Simulation summary

crystal & space group & method & remark & result \\
\hline
Nb₂Mg₂Se₇ & C2/m & PBEsol & - & VRH shear modulus G 8.24 GPa; Hill-averaged Young's modulus 22.75 GPa; Poisson's ratio (Voigt–Reuss–Hill average) 0.381; polycrystalline P-wave velocity 3.150 km/s; polycrystalline shear wave velocity 1.382 km/s; Debye characteristic temperature from elastic data 153.8 K \\
Sn₂AuInNi₂ & P4̄m2 & SevenNet-l3i5 (machine-learned potential) & - & VRH shear modulus G 20.36 GPa; Hill-averaged Young's modulus 56.94 GPa; elastic constant C11 118.2 GPa; elastic constant C12 79.44 GPa; elastic constant C13 77.67 GPa; elastic constant C33 136.5 GPa \\
HgZnSe2 & I-42d & Stillinger-Weber (force field) & - & VRH shear modulus G 22.60 GPa; Hill-averaged Young's modulus 60.07 GPa; elastic constant C11 81.23 GPa; elastic constant C12 43.32 GPa; elastic constant C13 48.24 GPa; elastic constant C33 84.98 GPa \\
magnesium sulfate & F4̄3m & PBEsol & - & VRH shear modulus G 12.86 GPa; Hill-averaged Young's modulus 36.25 GPa; energy relative to the Cmcm phase 54.81 meV atom⁻¹; Poisson's ratio (Voigt–Reuss–Hill average) 0.410; polycrystalline P-wave velocity 7.076 km/s \\
ZnHg₃STe₃ & R3m & LDA & - & VRH shear modulus G 15.40 GPa; Hill-averaged Young's modulus 42.00 GPa; elastic constant C11 77.30 GPa; elastic constant C12 43.51 GPa; elastic constant C13 33.75 GPa; elastic constant C33 83.83 GPa \\
platinum(II) sulfate & I4̄ & PBEsol & - & VRH shear modulus G 45.02 GPa; Hill-averaged Young's modulus 109.4 GPa; elastic constant C11 267.8 GPa; elastic constant C12 -50.75 GPa; elastic constant C13 35.87 GPa \\
HgPb₃SeTe₃ & Amm2 & GFN1-xTB (tight binding) & doubtful: it relaxed to a cell whose proportions differ from the given one's by over 8% & VRH shear modulus G 41.28 GPa; Hill-averaged Young's modulus 106.7 GPa; Poisson's ratio (Voigt–Reuss–Hill average) 0.292; polycrystalline P-wave velocity 3.873 km/s; polycrystalline shear wave velocity 2.099 km/s; Debye characteristic temperature from elastic data 228.4 K \\
NiCuTe & F-43m & SevenNet-l3i5 (machine-learned potential) & - & VRH shear modulus G 16.89 GPa; Hill-averaged Young's modulus 47.86 GPa; elastic constant C11 112.8 GPa; elastic constant C12 87.47 GPa; elastic constant C44 20.50 GPa; Poisson's ratio (Voigt–Reuss–Hill average) 0.417 \\
Ge₃S₂Se₄ & P3m1 & r²SCAN+rVV10 & - & VRH shear modulus G 22.03 GPa; Hill-averaged Young's modulus 55.51 GPa; elastic constant C11 136.7 GPa; elastic constant C12 46.49 GPa; elastic constant C13 12.01 GPa; elastic constant C33 31.25 GPa \\
PtSnS₂Se₂ & C2/m & PET-MAD-S 1.6+D3(BJ) (machine-learned potential) & - & VRH shear modulus G 24.48 GPa; Hill-averaged Young's modulus 61.39 GPa; Poisson's ratio (Voigt–Reuss–Hill average) 0.254 \\
As3PS6 & Pm & rVV10 & - & VRH shear modulus G 12.60 GPa; Hill-averaged Young's modulus 32.85 GPa; Poisson's ratio (Voigt–Reuss–Hill average) 0.304 \\
Mo₄S₃SeTe₄ & P3m1 & rVV10 & - & VRH shear modulus G 28.72 GPa; Hill-averaged Young's modulus 71.01 GPa; elastic constant C11 133.7 GPa; elastic constant C12 8.52 GPa; elastic constant C13 22.75 GPa; elastic constant C33 54.61 GPa \\
Cu₂ScMg & Fm3̄m & SevenNet-l3i5 (machine-learned potential) & - & VRH shear modulus G 31.43 GPa; Hill-averaged Young's modulus 85.11 GPa; elastic constant C11 133.7 GPa; elastic constant C12 78.71 GPa; elastic constant C44 34.39 GPa; Poisson's ratio (Voigt–Reuss–Hill average) 0.354 \\
PtSe2I6 & P-1 & rVV10 & - & VRH shear modulus G 7.02 GPa; Hill-averaged Young's modulus 18.48 GPa; Poisson's ratio (Voigt–Reuss–Hill average) 0.317 \\
SrCuAgPbSSe3 & P1 & MACE-MPA-0 (machine-learned potential) & - & VRH shear modulus G 11.88 GPa; Hill-averaged Young's modulus 31.67 GPa; Poisson's ratio (Voigt–Reuss–Hill average) 0.333; polycrystalline P-wave velocity 2.824 km/s; polycrystalline shear wave velocity 1.414 km/s; Debye characteristic temperature from elastic data 160.1 K \\
CdBeSeTe & I2₁2₁2₁ & r2SCAN & - & VRH shear modulus G 26.44 GPa; Hill-averaged Young's modulus 68.46 GPa; Poisson's ratio (Voigt–Reuss–Hill average) 0.295; polycrystalline P-wave velocity 4.096 km/s; polycrystalline shear wave velocity 2.210 km/s \\
Co4Hf3Ga & Im-3m & MACE-MPA-0 (machine-learned potential) & - & VRH shear modulus G 59.88 GPa; Hill-averaged Young's modulus 158.6 GPa; Γ-point frequency of the computational cell's topmost phonon branch 172.4 cm⁻¹; ΔE_mix vs. Pm3̄m CoGa and Pm3̄m CoHf -21.27 meV atom⁻¹; Poisson's ratio (Voigt–Reuss–Hill average) 0.324; polycrystalline P-wave velocity 4.394 km/s \\
PtIr₃Mo₄ & Cmm2 & PET-OMat-S (machine-learned potential) & - & VRH shear modulus G 147.9 GPa; Hill-averaged Young's modulus 379.5 GPa; Poisson's ratio (Voigt–Reuss–Hill average) 0.282; polycrystalline P-wave velocity 5.530 km/s; polycrystalline shear wave velocity 3.045 km/s; Debye characteristic temperature from elastic data 409.4 K \\
Cs3InP2 & Ibam & PBEsol & - & VRH shear modulus G 9.16 GPa; Hill-averaged Young's modulus 23.17 GPa; Poisson's ratio (Voigt–Reuss–Hill average) 0.265; polycrystalline P-wave velocity 2.564 km/s; polycrystalline shear wave velocity 1.450 km/s \\
Hf3ZrPd2 & P4mm & PET-OMat-S (machine-learned potential) & - & VRH shear modulus G 39.88 GPa; Hill-averaged Young's modulus 108.2 GPa; elastic constant C11 186.6 GPa; elastic constant C12 86.77 GPa; elastic constant C13 114.5 GPa; elastic constant C33 132.7 GPa \\
Sr₄As₂N & I4/mmm & PBEsol & - & VRH shear modulus G 24.50 GPa; Hill-averaged Young's modulus 62.50 GPa; elastic constant C11 75.60 GPa; elastic constant C12 30.24 GPa; elastic constant C13 29.17 GPa; elastic constant C33 90.08 GPa \\
AuBaSiGe₂ & I4mm & MACE-MPA-0 (machine-learned potential) & - & VRH shear modulus G 26.32 GPa; Hill-averaged Young's modulus 69.09 GPa; elastic constant C11 92.51 GPa; elastic constant C12 50.38 GPa; elastic constant C13 42.83 GPa; elastic constant C33 95.02 GPa \\
Al₄Ga₂P₅As & P3m1 & SevenNet-0 (machine-learned potential) & - & VRH shear modulus G 31.24 GPa; Hill-averaged Young's modulus 82.67 GPa; elastic constant C11 124.7 GPa; elastic constant C12 58.00 GPa; elastic constant C13 51.58 GPa; elastic constant C33 130.4 GPa \\
Ru₃W & P4/mmm & PET-MAD-S 1.6 (machine-learned potential) & - & VRH shear modulus G 119.0 GPa; Hill-averaged Young's modulus 311.0 GPa; Poisson's ratio (Voigt–Reuss–Hill average) 0.307; polycrystalline P-wave velocity 5.482 km/s; polycrystalline shear wave velocity 2.890 km/s; Debye characteristic temperature from elastic data 397.3 K \\